Simulation summary

compound  space group  system  functional  calculated VBM–CBM gap [eV]
NbSi4C2Ge3  Imm2  -  DFT-HSE06  0.00
WSi  P4/nmm  uniaxial strain ∥ [100]: +1%  DFT-PBEsol  0.00
GaBr2I  P-1  -  DFT (LDA)  2.27
Zr3S4Se2  P31m  -  HSE06+D3  1.52